Crystal  Space group  Theory  Highest phonon frequency [cm-1]  Highest longitudinal phonon frequency at gamma [cm-1]  Mean phonon frequency [cm-1]  Debye temperature of the mean phonon frequency [K]  Widest phonon gap [cm-1]  Zero point energy [meV/atom]
tetragonal CsAuBr3 perovskite  I4/mmm  r²SCAN+rVV10  240  240  88  168  28  16.3
Mg<sub>2</sub>MnO<sub>6</sub>Sn  No. 146  r²SCAN+U  734  717  402  771  36  74.7